First-principles data

[HSE06 hybrid DFT] 5H-CaAlSi, substitutional As impurity at the Si site (site 3 of 3), 1 out of 20 (remark: doubtful): energy of substitution = -0.65 eV
[PET-MAD-S 1.6 (machine-learned potential)] magnesium nickel phosphide Mg₂Ni₃P (space group P6₃/mmc): volume per atom = 12.5 Å³/atom
[r2SCAN meta-GGA] InGaPSb(1 0 0) slab (space group Pmm2), film 10.5 angstroms in thickness: E_surf = 0.43 J/m^2
[HSE06 hybrid DFT] MgZn6O7 (space group Imm2), neutral O vacancy (site 1 of 4), 28-atom cell, from the pure elements (remark: doubtful: it includes the strain energy of another functional's geometry): formation energy = 4.97 eV
[optB86b-vdW] intermetallic Ti₂Pd₂InGa (space group P6̄m2), neutral vacancy on the Ga sublattice, 36-atom cell, chemical potentials of the pure elements (remark: doubtful: it includes the strain energy of another functional's geometry): formation energy = 1.15 eV
[DFT (PBEsol)] rhombohedral perovskite LaGaO₃, substitutional Eu impurity at the La site, 1 out of 8: lattice parameter along the a axis = 5.517 Å, length of lattice vector c = 13.24 Å, average bond length at the dopant site (3 nearest neighbors) = 2.345 Å, relative change in volume per atom = -0.441 %
[r2SCAN meta-GGA] spinel ZnGa₂O₄ (space group Fd3̄m), substitutional Sc impurity at the Zn site, 1 out of 8: lattice parameter along the a axis = 8.375 Å, average bond length at the dopant site (4 nearest neighbors) = 1.986 Å, relative change in volume per atom = 1.692 %
[r2SCAN meta-GGA] intermetallic SrSn₂ (space group P3̄m1): lattice parameter along the a axis = 4.583 Å, length of lattice vector c = 5.460 Å
[HSE06 hybrid DFT] intermetallic Nb₅W₃ (space group P4/mmm): electronic DOS in a window of about ±0.4 eV centered on the Fermi energy = 0.787 states/eV per atom
[r2SCAN meta-GGA] intermetallic Mn₅Ga₆(0 0 1) slab (space group Immm), film 11.8 angstroms in thickness: mean nearest-neighbor separation = 2.600 Å, distance between the top and bottom atomic planes of the slab = 10.95 Å, shortest interatomic distance = 2.554 Å
[DFT (PBEsol)] Cr3W3Pt2 (space group R32): electronic DOS in a window of about ±0.4 eV centered on the Fermi energy = 1.040 states/eV per atom, spin polarization around the Fermi energy = -9.95 %, largest local spin magnetic moment μ_spin = 0.751 μ_B, excess enthalpy over a mechanical mixture of Pm3̄n Cr₃Pt and Pm3̄n W₃Pt = -6.120 meV/atom
[DFT (PBEsol)] PbSn4S5 (space group I4), (100) surface, 18.3 Å film: E_surf = 0.19 J/m^2
[DFT (PBEsol)] InAl3As3Sb (space group C2), neutral As vacancy (next to 2 Al and 2 In), 48-atom cell, from the pure elements (remark: doubtful): formation energy = 2.80 eV
[r²SCAN+SOC] cesium platinum fluoride CsPtF₆ (space group R3̄m), (112̄0) facet, film 12.0 angstroms in thickness: work function = 7.98 eV
[HSE12s+SOC] intermetallic NbCu₂(112̄0) slab (space group P6/mmm), film 8.5 angstroms in thickness (remark: doubtful: it includes the strain energy of another functional's geometry): E_surf = 2.18 J/m^2
[DFT (PBEsol)] vanadium gallium carbide V₂GaC (space group R3m), (112̄0) facet, film 5.8 angstroms in thickness: calculated bandgap energy = 0.00 eV